DFT results

compound, space group, case, method, calculated min. direct gap [eV], lab value
ordered Rb0.6Na0.4Br, No. 139, "ε_biax = +4.5% in the (001) plane, all other strains zero", DFT-HSE06, 4.789, -
ordered Mg0.5Zn0.5F2, No. 65, +0.8% [010] uniaxial strain, HSE06@PBE, 7.763, -
CdGa2S4, Fd-3m, on the lattice of CdAl2S4, DFT-r2SCAN, 2.163, unstrained CdGa2S4 (I-4): smallest direct gap 3.44 eV (optical absorption)
MgO, P42/mnm, -, HSE06@PBE, 4.945, MgO (Fm-3m): band gap 7.8 eV (direct)
Cd2AlIn3O8, R-3m, "+3.6% biaxial strain in the (0001) plane, other dimensions held", DFT (LDA), 0.547, -
Sr2HfPbO6, No. 38, -, LAK, 2.212, -
GeSi5, No. 12, -3% [010] uniaxial strain, r2SCAN0, 1.750, -
MgCd3O4, Amm2, -, DFT (LDA), 0.216, -